First-principles data

Task: estimate the PBEsol on HSE06 geometries result for a vanadium-for-Si substitution in 4H-CSi (4H polytype, charge 0, spin 1/2, on the quasi-cubic site of Si, about Cs symmetry, nucleus: Si with 4 C at 1.87 to 1.89 Å, 3.09 Å from the atom with the most spin, mean of 2 alike, the higher in isotropic coupling's size of 2 such) (remark: a mean over unlike nuclei or directions; not a gapped ground state in this method; the isotropic part lacks core polarization).
Answer: isotropic ²⁹Si hyperfine coupling a -27.6 MHz and axial ²⁹Si hyperfine coupling b (A∥ = a + 2b) -1.35 MHz

Q: What does PBEsol on HSE06 geometries give for N on O's site in ZrSiO4 [I41/amd] (charge +2, spin 1/2, about C1 symmetry, nucleus: Si with 4 O at 1.60 to 1.78 Å, 2.58 Å from the atom with the most spin) (remark: a lower, rearranged state exists; the isotropic part lacks core polarization)?
A: The isotropic ²⁹Si hyperfine coupling a is -24.3 MHz and the axial ²⁹Si hyperfine coupling b (A∥ = a + 2b) is -3.58 MHz.

Q: What does HSE06 give for a Tc-for-Si substitution in zinc-blende GeSi (an ordered alloy, charge 0, spin 1/2, about D2d symmetry, nucleus: Si with 4 Ge at 2.40 Å, 7.84 Å from the atom with the most spin, mean of 4 alike) (remark: the isotropic part lacks core polarization)?
A: The isotropic ²⁹Si hyperfine coupling a is -0.92 MHz and the axial ²⁹Si hyperfine coupling b (A∥ = a + 2b) is -0.12 MHz.

Task: estimate the HSE06 result for a Ga substitutional adjacent to a Mn interstitial in c-Si (charge +1, spin 5/2, about C3v symmetry, nucleus: Si with 4 Si at 2.34 to 2.36 Å, 4.86 Å from the atom with the most spin, mean of 3 alike) (remark: the isotropic part lacks core polarization).
Answer: isotropic ²⁹Si hyperfine coupling a -3.91 MHz and axial ²⁹Si hyperfine coupling b (A∥ = a + 2b) -0.75 MHz

Task: estimate the HSE06 result for a C-for-O substitution adjacent to a Si-for-Hf substitution in HfZrO₄ (hafnium zirconium oxide) [#7] (polar orthorhombic phase, Hf and Zr in alternate (001) planes, charge -1, spin 1/2, on the O site with 2 Hf and 2 Zr at a mean 2.19 Å, about C1 symmetry, nucleus: Si with 3 O at 1.67 to 1.74 Å and 1 C at 1.87 Å, part of the defect, 1.87 Å from the atom with the most spin) (remark: this charge is never the stable one; the isotropic part lacks core polarization).
Answer: isotropic ²⁹Si hyperfine coupling a 44.0 MHz and axial ²⁹Si hyperfine coupling b (A∥ = a + 2b) 1.04 MHz

Q: What does DD-PBE0 on HSE06 geometries give for a Ca-for-Zr substitution adjacent to a Si-for-Zr substitution in m-O₂Zr (charge -1, spin 1/2, about C1 symmetry, nucleus: Si with 4 O at 1.62 to 1.69 Å, part of the defect, 3.0 Å from the atom with the most spin) (remark: this charge is never the stable one; the isotropic part lacks core polarization)?
A: The isotropic ²⁹Si hyperfine coupling a is 11.6 MHz and the axial ²⁹Si hyperfine coupling b (A∥ = a + 2b) is -0.42 MHz.

Q: What does DD-PBE0 on HSE06 geometries give for a Mn-for-Si substitution in sinoite (N₂OSi₂) (charge -1, spin 2, about C1 symmetry, nucleus: Si with 1 O at 1.63 Å and 3 N at 1.68 to 1.73 Å, 2.96 Å from the atom with the most spin) (remark: the isotropic part lacks core polarization)?
A: The isotropic ²⁹Si hyperfine coupling a is -4.70 MHz and the axial ²⁹Si hyperfine coupling b (A∥ = a + 2b) is -0.65 MHz.

Task: estimate the DD-PBE0 on HSE06 geometries result for a Hg-for-Si substitution in beta-N₄Si₃ (charge -1, spin 1/2, about Cs symmetry, nucleus: Si with 4 N at 1.68 to 1.74 Å, 1.68 Å from the atom with the most spin) (remark: the isotropic part lacks core polarization).
Answer: isotropic ²⁹Si hyperfine coupling a 18.2 MHz and axial ²⁹Si hyperfine coupling b (A∥ = a + 2b) -1.71 MHz

Task: estimate the PBEsol on HSE06 geometries result for a Re-for-Si substitution in α-quartz O₂Si (charge +2, spin 1/2, about C2 symmetry, nucleus: Si with 4 O at 1.58 to 1.72 Å, 3.27 Å from the atom with the most spin, mean of 2 alike) (remark: the isotropic part lacks core polarization).
Answer: isotropic ²⁹Si hyperfine coupling a -13.1 MHz and axial ²⁹Si hyperfine coupling b (A∥ = a + 2b) -1.58 MHz

Task: estimate the HSE06 result for a Si-for-Hf substitution adjacent to a Sr-for-Hf substitution in baddeleyite-type HfO₂ (charge -1, spin 1/2, about C1 symmetry, nucleus: Si with 5 O at 1.67 to 1.84 Å, part of the defect, 3.0 Å from the atom with the most spin) (remark: this charge is never the stable one; the isotropic part lacks core polarization).
Answer: isotropic ²⁹Si hyperfine coupling a 19.4 MHz and axial ²⁹Si hyperfine coupling b (A∥ = a + 2b) -0.49 MHz